GaEt3 adsorbed on Ru(0001), with a full layer of H in fcc hollows (non-dissociative adsorption, θ = 0.99 nm⁻²) was studied in r²SCAN+rVV10, where its net Bader charge on the adsorbate equals -0.04 e and its work function change on adsorption equals -0.12 eV.